Computed values

Compound  Space group  Case  Theory  Mean C–O distance (defect C to 3 O neighbours) [Å]
α-quartz SiO₂  P3₂21  carbon–sulfur defect pair (C_{Si}–S_{O}), charge state +1, C1 symmetry  HSE06 at r2SCAN's lattice  1.277